Simulation summary

crystal, symmetry, functional, remark, result
Au5Al3, P4/mmm, PET-OMat-S (machine-learned potential), -, elastic constant C44 22.24 GPa; Poisson's ratio (Hill average) 0.443
barium trisulfide, Aea2, PBEsol+D3(BJ), without LO-TO splitting, highest zone-center phonon frequency 462 cm-1